Simulation summary

ωB97X-D3(BJ) predicts that gaseous B(CH2SiMe3)Cl2⁺ (doublet, cation of: dichloro(trimethylsilylmethyl)borane) has a Hirshfeld atomic charge of B of 0.20 e, a Hirshfeld charge on the trimethylsilylmethyl ligand of 0.78 e, a Hirshfeld q_min(Cl) of 0.01 e, a maximum Hirshfeld partial charge among the Cl atoms of 0.02 e, an unpaired spin population on boron from Hirshfeld analysis of 0.01 and a Hirshfeld spin population on the trimethylsilylmethyl ligand of 0.98.
B2GP-PLYP-D3(BJ)//ωB97X-D3(BJ) predicts that the gas-phase DEA reaction WO2F + e⁻ → WO2⁻ + F (remark: not checked against measurements; spin-contaminated) has a minimum energy thermochemically required for the reaction at 0 K of 4.27 eV.
r²SCAN on r²SCAN+rVV10 geometries predicts that an N atom (in C8H26N4Zr; bonded to 2 C and Zr; one of 2 alike) of reacted Zr(NMe2)4 (turned into C8H26N4Zr (with H2 from the slab, on O)) on OH-terminated amorphous SiO2 (4.1 OH nm⁻²) (coverage 0.69 per nm²) (remark: one small patch, and a learned potential made the glass; the surface is metastable, as it has a lower form; other products may be lower) has a Bader charge on N in the ground state of -1.30 e, a QTAIM charge of N in the presence of the core hole, including the hole's charge of -1.22 e and an adsorbate's uptake of Bader electrons in response to core ionisation (overstates the charge transfer) of 0.13.
r²SCAN on r²SCAN+rVV10 geometries predicts that a surface Al atom (bonded to 3 N, and to O of the adsorbate; 0.1 Å below the adsorbate-free surface's top heavy atom) beside intact adsorbed iPrOH on clean AlN(10-10) (coverage 1.08 per nm²) (remark: at best metastable, as a reacted form is lower) has a Bader charge on Al in the ground state of 2.41 e and a QTAIM charge of Al in the presence of the core hole, including the hole's charge of 2.74 e.